- amorphous SiO2 surface with an OH density of 4.1 nm⁻², reaction nPrCOOH → C4H7O2* + H* (by O-H scission, opening one of the surface's Si-O bonds; nPrCOOH = butanoic acid), surface cell area 1.45 nm²: r2SCAN+rVV10 (remark: not checked against measurements; one patch of a glass that a learned potential made; the slab has a lower form) reaction energy from the separated reactants to the adsorbed products -0.87 eV
- Ti-substituted Pca2₁ HfO2, 6.25% of cation sites, (111) film, equibiaxial strain 0%, one SQS realization, cell contents Hf30Ti2O64: r2SCAN+rVV10 Bader charge of Ti (average) 2.36 e, Bader charge of Hf (average) 2.73 e, Bader charge of O (average) -1.35 e
- amorphous HfO2 surface with an OH density of 6.7 nm⁻², reaction [C2H3O2]* + HfCp2Cl2 → Cl* + [C2H3O2]Hf(C5H5)2Cl* (HfCp2Cl2 = dichlorobis(cyclopentadienyl)hafnium) at a full inhibitor layer of acetic acid (bound by AcOH + OH* → C2H3O2* + H2O; 6.7 per nm²), less one molecule per cell,, surface cell area 1.19 nm²: optB88-vdW//r2SCAN+rVV10 (remark: not checked against measurements; an unconfirmed saddle; one patch of a glass that a learned potential made) apparent activation energy relative to the separated reactants 0.35 eV, activation energy Ea referenced to the adsorbed state 1.32 eV
- non-crystalline InGaZnO4, Zn atom (bonded to 5 O; 2.68 Å from the defect) at interstitial H (charge -1; as a hydroxyl; nearest metals Zn at 2.5 Å, Ga at 2.6 Å, Ga at 2.6 Å, Zn at 2.7 Å and In at 3.0 Å): r2SCAN (remark: such values missed their lab check; a learned potential made the glass; it may ionize in a larger cell; metals trap two of the electrons, and in HSE06 such forms are almost never as stable as charge +1; includes a lasting rearrangement of the glass) ⁶⁷Zn NQCC (C_Q) 16.4 MHz, asymmetry parameter η of the electric field gradient tensor 0.79
- electron ionization of gaseous MgH(NH2) with neutral loss of MgH to leave NH2⁺ and 2 free electrons: r2SCAN-D4//ωB97X-D3(BJ) (remark: not checked against measurements) thermochemical onset at 0 K 14.46 eV
- Rh3 cluster adsorbed on clean NiAl(110), without surface reaction: RPBE (remark: the same calculation in r2SCAN+rVV10 missed its lab check) energy of the heaped or upright form less the flat-lying form 2.04 eV
- gas-phase dissociation TiCl3(NHMe)⁻ → TiCl3⁻ + NHMe: ωB97M-V//ωB97X-D3(BJ) (remark: not checked against measurements; unsure, as CCSD(T) disagrees) 0 K dissociation energy 3.23 eV
- monoclinic Hf0.5Zr0.5O2, space group P21/c, with In on 6.25% and Ta on 6.25% of cation sites, fully relaxed Hf14Zr14In2Ta2O64 supercell, one special quasi-random structure: r2SCAN+rVV10 beta angle of the monoclinic unit cell 99.1 deg, cell volume normalised by the number of cation sites 34.55 Å³
- Cu-for-Ni substitution in amorphous Zr61Ni39, averaged over sites: RPBE on r2SCAN geometries (remark: not checked against measurements; a learned potential made the glass; only 2 sites gave a value; sites were chosen for an easy hop of the host's atom) vacancy binding energy, Eb, with a neighbouring Ni vacancy (positive if attractive) -0.08 eV, migration barrier into a neighboring Ni vacancy 0.08 eV
- Ru(0001) fully covered with fcc-site H, C atom (bonded to 3 H and N; one of 2 alike) of intact adsorbed 1,3-dimethylimidazol-2-ylidene, 0.99 nm⁻² coverage: r2SCAN on r2SCAN+rVV10 geometries (remark: at best metastable, as a reacted form is lower) Bader atomic charge q(C) in the electronic ground state 0.36 e
- CF3 adsorption complex on clean W(110), molecular adsorbate, areal density 0.88 nm⁻²: r2SCAN+rVV10 (remark: this method missed its lab check; at best metastable, as a reacted form is lower in r2SCAN+rVV10) ΔE_ads (negative means binding) -2.61 eV
- MoSi2 in I4/mmm, dissolved Zn, rich limits set by the pure elements or spontaneous vacancies, ignoring other compounds: RPBE on r2SCAN geometries (remark: not checked against measurements; may not be converged with the cell's size; this route is in doubt) equilibrium activation energy for diffusion by the interstitial mechanism, relative to its most stable site (Mo-rich limit) 6.67 eV, equilibrium activation energy for diffusion by the interstitial mechanism, relative to its most stable site (Si-rich limit) 5.98 eV
- gaseous RuI(CO)2, name: dicarbonyliodoruthenium: PBE0-D3(BJ)//ωB97X-D3(BJ) (remark: not checked against measurements; probably a little low, as the bonds to iodine come out too short) EA (vertical) 2.43 eV, first VDE of the corresponding monoanion 2.81 eV
- amorphous In-Ga-Zn oxide (In:Ga:Zn = 3:1:2), In atom (bonded to 6 O at 2.11 to 2.35 Å), defect-free, quenched sample 5: r2SCAN (remark: such values missed their lab check, which had only other elements; a learned potential made the glass) nuclear quadrupole interaction constant C_Q(¹¹⁵In) 184 MHz, asymmetry parameter η of the electric field gradient tensor 0.21
- amorphous Ta2O5 surface with an OH density of 4.7 nm⁻², MoO2Cl2 adsorbed on a full inhibitor layer of butylphosphonic acid (bound by BuPO3H2 + OH* → PC4H10O3* + H2O; 4.7 per nm²), cell footprint 1.27 nm², gas pressure set to 10 Pa: transition-state theory on rev-vdW-DF2//r2SCAN+rVV10 (remark: not checked against measurements; one patch of a glass that a learned potential made; the slab has a lower form; with estimated vibrations) log10(equilibrium coverage) of the molecularly adsorbed species at 400 °C, as a fraction of sites and with reactions neglected -10.3
- gas-phase reaction Al(CH3CH(CH3)O)(CH3)2 + Si(OH)(OSiH3)3 → Al(CH3CH(CH3)O)(CH3)(OH) + Si(CH3)(OSiH3)3, second reactant: a molecular model of a lone silanol; surface modeled: silica: CCSD(T)//ωB97X-D3(BJ) (remark: not checked against measurements) ΔH_rxn at 298 K -32.2 kJ mol⁻¹
- ZrO2 in P42/nmc, interstitial Co: HSE06 (remark: a lower state may be missing; a further charge may be stable; the carriers may be the host's own; a charge may not be stable; this method missed its lab check) upper limit of the stable charge-state range 7 e
- gaseous Si(OH)(OEt), name: ethoxo(hydroxo)silicon: binary-encounter-Bethe (BEB) theory on Hartree-Fock orbitals with an ωB97M-V threshold (remark: not checked against measurements) maximum total EI cross section 11.3 Å², electron energy E_max at peak ionization cross section 80 eV
- CdS (cadmium sulphide) in P63mc, no. 186, deformation-type intrinsic stacking fault (I2) on (0001), 2% in-plane biaxial tension (strain): r2SCAN expansion normal to the fault plane 0.024 Å, fault-induced potential step ΔV (electron potential energy), crossing towards the cation face -0.128 eV
- solid Co(C8H12)(C9H7) (C8H12 has SMILES CC1=C(C)C(C)=C1C, C9H7 has SMILES c1cc[c-]2cccc2c1), crystalline molecular solid of P21 symmetry, 2 formula units per primitive unit cell: r2SCAN+rVV10//rev-vdW-DF2 (remark: the same calculation in rev-vdW-DF2 missed its lab check on differences between like compounds) sublimation energy at 0 K without ZPE 110.3 kJ mol⁻¹, sublimation enthalpy ΔH_sub at 298 K 104.5 kJ mol⁻¹
- 2H-aluminum nitride, calcium-for-aluminum substitution (CaAl), defect charge -1, concentration 1e20 cm⁻³, carrier-phonon scattering not included: r2SCAN + T-matrix and Boltzmann transport (remark: this method missed its lab check on dopants that give free carriers; the defect's scattering is probably a little low) avg. phonon-defect relaxation rate 1/τ_def (f = 2 THz) 0.80 ns⁻¹, avg. phonon-defect relaxation rate 1/τ_def (f = 3 THz) 6.7 ns⁻¹, avg. phonon-defect relaxation rate 1/τ_def (f = 4 THz) 70 ns⁻¹, avg. phonon-defect relaxation rate 1/τ_def (f = 6 THz) 170 ns⁻¹, avg. phonon-defect relaxation rate 1/τ_def (f = 8 THz) 93 ns⁻¹, avg. phonon-defect relaxation rate 1/τ_def (f = 12 THz) 62 ns⁻¹
- interstitial S atom inside a free-standing 2H-WS2 monolayer at −2% biaxial strain: HSE06 (remark: the same atoms are lower as another defect; not checked against measurements) formation energy of the neutral defect relative to α-S 8.28 eV, defect formation energy in the neutral charge state, W-rich limit 9.63 eV, defect formation energy in the neutral charge state, S-rich limit 8.28 eV
- clean α-Al2O3(0001) surface, C atom (bonded to H, O and 2 C) of intact adsorbed iPrOH, 0.73 nm⁻² coverage: PBEsol ΔSCF on r2SCAN+rVV10 geometries (remark: not checked against measurements) core-level C 1s binding-energy shift (relative to C bonded to H, O and 2 C in gaseous iPrOH) 0.45 eV
- Al3Sc (scandium trialuminide) in Pm-3m, no. 221, isolated 1.84 nm thick (100) slab, conduction along [011] at 300 K, 9 layers of atoms, each face ending in aluminum: RPBE on rescaled r2SCAN geometries (remark: not checked against measurements) ballistic-limit G/W 11.4 G₀/nm, specific ballistic conductance Gb/A 0.475 ×10¹⁵ S/m², (G_bal/A)/(G_bal/A)_bulk 0.846, (σ/τ)/(σ/τ)_bulk at equal constant τ 0.871